Calculated properties

Calculations on SnGe2SSe2 (space group P3m1) with TPSS (remark: doubtful: it includes the strain energy of another functional's geometry) yield a ΔE_f of -0.3 eV atom⁻¹.
With DFT (r2SCAN), we obtain for the (101̄0) surface plane of trigonal potassium chromium disulfide (KCrS₂) (space group P3̄m1, trigonal) (film 12.4 angstroms in thickness) an IP of 4.2 eV.